ordered TiSi$_{0.5}$Ge$_{1.5}$ (C2) by revTPSS -> density of states within about 0.4 eV of the Fermi energy 0.357 states/eV per atom
Zr$_5$CuPb$_3$ (P6$_3$/mcm), under 2 GPa pressure by LDA -> density of states within about 0.4 eV of the Fermi energy 0.775 states/eV per atom
Co$_3$NiSi$_8$ (C2/m), (100) biaxial strain, ε$_∥$ = +3%, ε$_⊥$ = 0 by r2SCAN -> density of states within about 0.4 eV of the Fermi energy 0.273 states/eV per atom, strain energy 30.51 meV per atom, half-trace of the in-plane stress tensor (compression negative) 12.04 GPa
Au$_2$In$_6$Sn (P$\bar{3}$m1), -2.4% (0001) biaxial strain by PBEsol (remark: doubtful) -> density of states within about 0.4 eV of the Fermi energy 0.346 states/eV per atom, strain energy 8.684 meV per atom
ordered MoSe$_{0.5}$Te$_{1.5}$ (P2$_1$/m) by r2SCAN+D3(BJ) -> density of states within about 0.4 eV of the Fermi energy 0.290 states/eV per atom
MnPO$_4$ (Cmcm) by PBEsol -> density of states within about 0.4 eV of the Fermi energy 0.143 states/eV per atom, near-E$_F$ spin polarization 99.92 %, largest atomic spin magnetic moment 3.192 μ_B
ZnMn$_2$Te$_4$ (Fd$\bar{3}$m), -0.8% (110) biaxial strain by PBE -> density of states within about 0.4 eV of the Fermi energy 0.487 states/eV per atom, near-E$_F$ spin polarization 38.12 %, largest atomic spin magnetic moment 3.668 μ_B, strain energy 0.975 meV per atom, half-trace of the in-plane stress tensor (compression negative) -0.606 GPa
Ti$_7$NbN$_8$ (C2/m) by rSCAN -> density of states within about 0.4 eV of the Fermi energy 0.419 states/eV per atom
PbSi5C5Sn (P3m1), +1.6% biaxial strain in the (0001) plane by PBE -> density of states within about 0.4 eV of the Fermi energy 0.135 states/eV per atom
PbTiCSn (P3m1) by r2SCAN -> density of states within about 0.4 eV of the Fermi energy 0.521 states/eV per atom
HfTaMoC3 (P-3m1), at 20 GPa by LDA -> density of states within about 0.4 eV of the Fermi energy 0.333 states/eV per atom
Ge$_5$C$_7$ (Cm), -2.25% (010) biaxial strain by GFN1-xTB (tight binding) -> density of states within about 0.4 eV of the Fermi energy 0.138 states/eV per atom
La$_3$Ta$_2$N$_3$O$_4$ (I$\bar{4}$m2) by r2SCAN+D3(BJ) -> density of states within about 0.4 eV of the Fermi energy 0.256 states/eV per atom
CrS2 (Fd-3m), started as R-3m by r2SCAN -> density of states within about 0.4 eV of the Fermi energy 0.536 states/eV per atom, near-E$_F$ spin polarization 69.06 %, largest atomic spin magnetic moment 2.553 μ_B
BAlPSb (P3m1), under 4 GPa pressure by PBEsol -> density of states within about 0.4 eV of the Fermi energy 0.105 states/eV per atom
MnVNP (Cc), -0.8% (001) biaxial strain by PBEsol (remark: doubtful: the average over energy may be far from the value at the Fermi level itself, and can even change the other way) -> density of states within about 0.4 eV of the Fermi energy 0.767 states/eV per atom